With SG4, we obtain for Mg5ZnTe6 (P-31m) (-2% uniaxial strain along [0001]) an energy relative to the unstrained cell of 2.598 meV/atom and a uniaxial stress, positive in tension of -1.639 GPa.